crystal & method & remark & result \\
\hline
dissociative electron attachment to gas-phase SeH(vinyl) yielding SeH⁻ and neutral C$_{2}$H$_{3}$ & r2SCAN-D4//ωB97X-D3(BJ) & not checked against measurements & thermochemical threshold E$_{th}$(0 K) 0.85 eV \\
Al(CH2CHCH2)Cl2* → AlCl2* + CH2CHCH2* on Al/Rh-terminated RhAl(110) & RPBE//rev-vdW-DF2 & this method puts whole depositions too far uphill & energy change of the surface reaction, each species adsorbed on its own -0.45 eV \\